Simulation summary

## Ca$_{2.5}$Sr$_{1.5}$IrO$_{6}$ (R$\bar{3}$c), randomly substituted solid solution
DFT-r2SCAN results
mean sizes of spin moments in atomic spheres (Ir): 0.46 μB
mean sizes of spin moments in atomic spheres (O): 0.05 μB